amorphous Si₀.₆₄Ge₀.₂₇B₀.₀₉Ox by r2SCAN with HSE06's shift (remark: a learned potential made the glass) -> computed Tauc gap 6.08 eV, n at 633 nm 1.498
amorphous Si–As–S (14 at.% Si, 27 at.% As and 59 at.% S) by HSE (remark: a learned potential made the glass) -> computed band gap excluding tail states 2.89 eV
amorphous Ta₀.₅₈Nb₀.₃₃Zr₀.₀₉Ox by r²SCAN (remark: a learned potential made the glass) -> dielectric constant κ (static) 21.4
amorphous Si oxynitride with 33% N by r2SCAN+rVV10 (remark: a learned potential made the glass) -> density ρ 2.479 g cm⁻³, Young's modulus E 117 GPa, average coordination number of the cations 4.00, bond length (mean) 1.671 Å, formation energy per atom (E_form) -2.22 eV per atom
amorphous Si35Te50Se15 by r2SCAN+rVV10 (remark: a learned potential made the glass) -> density ρ 4.065 g cm⁻³, Young's modulus E 15.5 GPa, ⟨CN⟩ 2.71, bond length (mean) 2.478 Å, formation energy per atom (E_form) -0.0679 eV per atom
amorphous Zr68La32 oxynitride with 15% N by r2SCAN with HSE06's shift (remark: a learned potential made the glass) -> computed Tauc gap 3.66 eV, n at 633 nm 2.245
amorphous Si82P18 oxide by r²SCAN (remark: a learned potential made the glass) -> dielectric constant κ (static) 4.06
amorphous Si70Y30 oxynitride with 49% N by r2SCAN+rVV10 (remark: a learned potential made the glass) -> density ρ 3.606 g cm⁻³, Young's modulus E 135 GPa, average coordination number of the cations 4.67, bond length (mean) 1.962 Å, formation energy per atom (E_form) -2.27 eV per atom